Computed values

Compound; Symmetry; Functional; net magnetization [μB per atom]
Ge3MoN3; P-6m2; r2SCAN meta-GGA; 0.0